When perovskite SrTiO$_3$:Ba (4 Ba_Sr per 8 f.u.) (one quasi-random cell, (001) film at 0% biaxial strain, space group Cc) is calculated with r2SCAN+rVV10 (remark: not checked against measurements; for one orientation of the dopants), the maximum deviation of oxygen from its ideal crystallographic position is 0.06 Å.